Compound	Space group	System	Method	Remark	Workfunction [eV]	experiment
(100)-oriented Zr2Ti3C2N3 surface	C2/m, monoclinic	13.5 Å film	r²SCAN	-	3.89	-
Ti4FeZn	P4/mmm	(101) surface, 11.3 Å film	PBEsol	-	3.31	-
Ta6RhPt5 intermetallic	Immm, orthorhombic	(001)-oriented surface, 17.8 Å film	HISS	-	4.56	-
niobium manganese silicide (Nb2MnSi2)	P4/mbm, tetragonal	(100)-oriented surface, 9.5 Å film	r2SCAN+rVV10	not the ground state	3.93	-
RuIn3	P42/mnm	(100) surface, 17.5 Å film	PBEsol	-	4.10	-
V3W2Mo3	Immm	(010) surface, 10.9 Å film	N12	-	4.37	-
USb	Pm-3m	(110) surface, 10.4 Å film	PBEsol+SOC	-	3.92	-
(111)-oriented fcc cobalt surface	-	10.0 Å film	PBEsol+SOC	-	5.18	Co (fcc, Fm-3m): work function 5 eV
zirconium niobium aluminum carbide (ZrNb3Al2C2)	P3m1, trigonal	(11-20)-oriented surface, 4.7 Å film	HSE06	-	3.66	-
PtAgBi2 intermetallic	P-3m1, trigonal	(10-10)-oriented surface, 11.5 Å film	r2SCAN+SOC	-	4.11	-
HfPdSi	P-62m	(10-10) surface, 18.9 Å film	HISS	-	4.24	-
barium magnesium zinc germanide (BaMg2Zn2Ge2)	R-3m, rhombohedral	(11-20)-oriented surface, 8.9 Å film	r²SCAN	-	3.46	-